According to r²SCAN, Ca₈Cu₂In in C2/m, monoclinic has a copper electric field gradient (V_zz) of -0.97 ×10²¹ V/m², a Cu-site field-gradient asymmetry parameter of 0.19, a Cu quadrupolar coupling constant C_Q (absolute value) of 5.18 MHz, a highest zero-field quadrupole resonance frequency of the Cu nuclei of 2.61 MHz, an indium electric field gradient (V_zz) of -0.36 ×10²¹ V/m² and an In-site field-gradient asymmetry parameter of 0.83.

According to r2SCAN+rVV10, Tl₂PbHfTe₄ in C2/c, monoclinic has an avg. Bader vol. (Tl) of 31.7 Å3, an avg. Bader vol. (Pb) of 27.1 Å3, an avg. Bader vol. (Hf) of 15.5 Å3 and an avg. Bader vol. (Te) of 39.9 Å3.

According to r2SCAN+rVV10, C2H12MoN6O4 in P21/m has a ΔH_f of -0.71 eV per atom.

At the HSE06 level, Fr₂OsO₂F₄ in C2/m, monoclinic shows a calculated electronic band gap of 3.16 eV.

According to r2SCAN+rVV10 shifted to the HSE06 gap, C₂₄H₁₈N₁₀O₁₀ in P1̄, triclinic has an index of refraction at 36° to the b-axis for a wavelength of 589 nm of 1.53, a refractive index n at 40° from [100] (λ = 589 nm) of 1.99 and a refractive index n for 589 nm light polarised at 36° to the c axis of 2.12.

According to r²SCAN, Th₃PN₃ in R3̄, rhombohedral has a minimum Th–N interatomic distance of 2.37 Å and a minimum Th–P interatomic distance of 3.04 Å.

At the r²SCAN level, Sr₂Pt₃CuAl₄ in P4̄m2, tetragonal shows a volume-normalized absorption cross section of a small nanosphere in water (400–700 nm) of 31 μm²/μm³ and a volume-normalized absorption cross section of a small nanosphere in water (700–1350 nm) of 4.3 μm²/μm³.

According to r²SCAN, SrSi(BO₃)₂ in R3̄, rhombohedral has a conduction-band effective mass of 1.80 mₑ.